Computed values

Ag2Ga2TeS3 [C2] by DFT-PBEsol → volume 23.1 Å³/atom
Hf2AlSi2 [Immm], -1.6% biaxial strain in the (010) plane by DFT-PBEsol → volume 16.2 Å³/atom
TaH [Cccm] by DFT-r2SCAN → volume 10.2 Å³/atom
Na2InAsIBr5 [P1] by DFT-PBEsol → bulk modulus 18 GPa
RbCdCl3 [P6_3/mmc], -0.75% (10-10) biaxial strain by DFT-r2SCAN (remark: without LO-TO splitting) → top optical phonon 263 cm-1
FeSi2 [I4/mcm] by r2SCAN+rVV10 (remark: not the ground state) → energy of formation -0.12 eV/atom; vs expt.: FeSi2 (Cmce): formation enthalpy -18.6 kcal/mol (298 K)
Mg4AuAg2 [R-3m] by DFT-HSE06 (remark: doubtful: it includes the strain energy of another functional's geometry) → energy of formation -0.27 eV/atom
Mg2HgZn2S5 [R3m] by r2SCAN+D3(BJ) → calculated smallest direct gap 1.614 eV